Calculations on GeSi2 (I-4m2, tetragonal) (uniaxially strained by +1% along [001]) with GLLB-SC yield a calculated energy gap of 0.93 eV.

With HSE06, we obtain for Pb3F5I (Cmc2_1, orthorhombic) (under an applied pressure of 4.5 GPa) a calculated energy gap of 4.11 eV.

With PBEsol, we obtain for Mo2IrCo (P3m1, trigonal) (+1% equibiaxial strain in (0001)) a calculated energy gap of 0.00 eV.

Calculations on NiBe (Pm-3m) with r2SCAN yield a calculated energy gap of 0.00 eV.

With GW (G0W0@PBE), we obtain for rock salt MgS ([001] axis strained by -1.5%, remaining dimensions unchanged) a calculated energy gap of 4.20 eV.

With HSEsol, we obtain for Ca2ScNbO6 (P4/mmm, tetragonal) (under an applied pressure of 3 GPa) a calculated energy gap of 2.58 eV.

Experiment gives unstrained Ga2O3 (α, corundum, R-3c) a band gap of 5.1 eV. Calculations on alpha-Ga2O3 (strained +4.5% in shear between [0001] and [1-100]) with PBE yield a calculated energy gap of 2.75 eV.

With HSE06@PBE, we obtain for Cs3ZnCl5 (I4/mcm) (on the lattice of Rb3ZnCl5) a calculated energy gap of 6.06 eV.

Calculations on Mg3GeO4 (Cm, monoclinic) with LDA yield a calculated energy gap of 1.93 eV.

With revPBE, we obtain for TaHfSi2 (Pmmn, orthorhombic) a calculated energy gap of 0.00 eV.

With PBEsol, we obtain for fluorite-type NiSi2 (uniaxially strained by -3% along [001]) a calculated energy gap of 0.00 eV.

Experimentally, ZnS (P63mc) has a band gap of 3.85 eV (4H). Calculations on 4H-ZnS with GW (G0W0@PBE) yield a calculated energy gap of 3.11 eV.

With SCAN, we obtain for In3Li5O4 (C2/m, monoclinic) a calculated energy gap of 0.00 eV.

With SCAN, we obtain for Ni4SiGe3 (Pmn2_1, orthorhombic) (uniaxially strained by +1.5% along [001]) a calculated energy gap of 0.00 eV.

Calculations on ScNbPt2 (Amm2, orthorhombic) with PBEsol yield a calculated energy gap of 0.00 eV.

Calculations on LiAgTa2O6 (R3) (-3% biaxial strain in the (0001) plane) with HSE06@PBE yield a calculated energy gap of 4.15 eV.

Calculations on SnSi2O6 (C2, monoclinic) (using the GeSi2O6 cell parameters) with rVV10 yield a calculated energy gap of 2.91 eV.

Calculations on MoSTe (P-3m1, trigonal) with PW91 yield a calculated energy gap of 0.00 eV.

Calculations on Li8SrCaB4O12 (P2/m) (+4.5% shear strain between [001] and [010]) with HSE06@PBE (remark: doubtful: the step to a band edge, which was taken from another method's bands, may not hold here) yield a calculated energy gap of 6.25 eV.

When SiO2 (phase not stated) at ambient pressure is measured, the band gap is 9.0 eV (300 K). With HSEsol, we obtain for alpha-cristobalite SiO2 (P43212) (at 2.5 GPa) a calculated energy gap of 7.48 eV.

Experiment gives SnO2 (P42/mnm) a band gap of 3.6 eV (n-type). Calculations on SnO2 (C2/c, monoclinic) with WC yield a calculated energy gap of 0.66 eV.

With PBEsol, we obtain for WSnSe2Te2 (P3m1, trigonal) a calculated energy gap of 0.00 eV.

With HSE06@PBE, we obtain for a nanosheet of WMoSe3Te (in-plane uniaxial ε = -0.75%, ⊥ shortest lattice translation) a calculated energy gap of 1.82 eV.

With PBE, we obtain for a sheet of GeSSe (+4% biaxial strain in its plane) a calculated energy gap of 0.37 eV.

With PBEsol, we obtain for PbMgCdSn2S5 (Amm2, orthorhombic) a calculated energy gap of 0.00 eV.

With GW (G0W0@PBE), we obtain for Mg2SSe (P3m1, trigonal) (under an applied pressure of 1 GPa) a calculated energy gap of 4.27 eV.

With PBEsol+SOC, we obtain for W3MoS2Se6 (Pm) (+4.5% uniaxial strain along [010]) a calculated energy gap of 0.68 eV.

Calculations on CoAuCu2Sn4 (P3m1) (-3% uniaxial strain along [11-20], other dimensions held) with PBEsol yield a calculated energy gap of 0.00 eV.

Experimentally, SrTiO3 (Pm-3m) has a band gap of 3.2 eV (bulk). Calculations on cubic perovskite SrTiO3 with rSCAN yield a calculated energy gap of 2.24 eV.

Calculations on LaYO3 (P3m1) with HSE06@PBE yield a calculated energy gap of 5.93 eV.

Calculations on TaCoW2 (F-43m) with LDA (remark: not the ground state) yield a calculated energy gap of 0.00 eV.

With GW (G0W0@PBE), we obtain for AlGaAs2 (P3m1) a calculated energy gap of 1.52 eV.